Simulation summary

crystal	case	theory	N 2p share of the orbital emptied by vertical ionization [%]	H 1s share of the orbital emptied by vertical ionization [%]	root-mean-square radius of the orbital emptied by vertical ionization [Å]
gaseous Mg(OH)(Me-amd)	name: (N,N'-dimethylacetamidinato)(hydroxo)magnesium	ωB97M-V//ωB97X-D3(BJ)	87	10	1.8